DFT results

## reaction CuI(g) → Cu(s) + 1/2 I2(g)
RPBE//rev-vdW-DF2 results
remark: this method missed its lab check, putting depositions too far uphill
electronic reaction energy: -1.14 eV
reaction free energy with each gas at 1 bar (200 °C): -0.67 eV
reaction free energy with each gas at 1 bar (300 °C): -0.58 eV
reaction free energy with each gas at 1 bar (400 °C): -0.49 eV